Computed values

grain-boundary F in fcc Rh, S11 (113)[1-10] symmetric tilt boundary (most stable interstitial site, solute coverage of 1 atom per 0.84 nm²) was studied in r2SCAN (remark: this method missed its lab check), where its solute segregation energy, referenced to a substitutional site in bulk Rh (negative values favour segregation) equals 0.40 eV.